{"formula": "AlGa2SbAs2", "sg": "Cm, No. 8", "case": "(001) in-plane biaxial strain of +2%, no out-of-plane cell relaxation", "xc": "DFT (LDA)", "hole mass (harmonic mean over directions) [m_e]": 0.074, "energy relative to the unstrained cell [meV/atom]": 9.152, "mean in-plane stress, positive in tension [GPa]": 2.920}
{"formula": "Sn2ZrTiO6", "sg": "Amm2", "xc": "DFT (PBE)", "remark": "without LO-TO splitting", "highest zone-center phonon [cm⁻¹]": 826}
{"formula": "MoCo2", "sg": "Fd-3m", "case": "+1.5% uniaxial strain along [001]", "xc": "DFT (PBEsol)", "volume [Å³ per atom]": 12}
{"formula": "intermetallic Ni2AgAl", "sg": "Fm-3m, No. 225", "case": "same cell size and shape as Ni2GaAl", "xc": "MS2", "density of states within about 0.2 eV of the Fermi level [states/eV per atom]": 0.546, "mean Fermi velocity [10⁵ m/s]": 5.273, "largest spin moment on one atom [μB]": 0.001}
{"formula": "CuO", "sg": "P42/mmc", "case": "-2.4% biaxial strain in the (001) plane", "xc": "DFT (PBE)", "computed band gap [eV]": 0.0}
{"formula": "rhombohedral NiLiO2", "case": "under 5 GPa", "xc": "DFT (PBE)", "volume [Å³ per atom]": 8}
{"formula": "ordered CuGa0.5In0.5O2", "sg": "P-3m1, No. 164", "xc": "DFT (PBEsol)", "remark": "without LO-TO splitting", "highest zone-center phonon [cm⁻¹]": 724}
{"formula": "CuAu-ordered GaP0.5As0.5", "sg": "P-4m2, No. 115", "case": "same cell size and shape as Al2PAs", "xc": "DFT (r2SCAN)", "computed band gap [eV]": 1.5, "experiment": "unstrained GaP0.5As0.5 (alloy, F-43m): band gap 2.05 eV"}